Computed values

| formula | case | theory | remark | result |
|---|---|---|---|---|
| hydroxylated monoclinic HfO2(-111), with 2.3 terminal OH and 2.3 bridging OH per nm² | surface Hf atom (bonded to 6 O, and to N of the adsorbate; 1.8 Å below the adsorbate-free surface's top heavy atom) beside intact adsorbed benzotriazole, coverage 0.76 per nm² | r²SCAN+rVV10 | - | shortest Hf–O bond length 2.05 Å; d_max(Hf–O) 2.25 Å; interatomic distance of the Hf-N bond (substrate to adsorbate) 2.42 Å |
| (101) face of alpha-cristobalite SiO2 carrying 4.9 hydroxyls per square nanometre as single silanols | Hf atom (in Cl3H2HfO3Si; bonded to 3 O, and to 2 O of the surface) of the adsorbed product of the step Hf-O-H* + SiCl4 → Hf-O-SiCl3* + HCl (earlier: HfCl4 binds at O-H and loses Cl as HCl, then H2O replaces the grafted group's Cl with OH, releasing HCl (three times)), 0.61 nm⁻² coverage | r²SCAN+rVV10 | the product may have lower forms | shortest Hf–O bond length 1.97 Å; d_max(Hf–O) 2.01 Å; length of the shortest bond from hafnium to surface oxygen 1.93 Å; maximum bond length r_max(Hf–O_surf) 2.35 Å; height relative to the topmost heavy atom of the surface before adsorption 1.1 Å |